Simulation summary

According to PBEsol at r2SCAN's lattice, the H_i-H_i complex in HfZrO4 (HZO) [Pc] (polar orthorhombic polymorph, Hf/Zr ordered in alternate (001) layers, net charge -2, local symmetry C1) has a length of the shortest H–Zr bond at the defect center in a supercell of 96 lattice sites with single-k-point sampling of 1.914 angstrom and a H–Zr bond length (2nd shortest at the defect, 96-site supercell, single k-point) of 1.957 angstrom.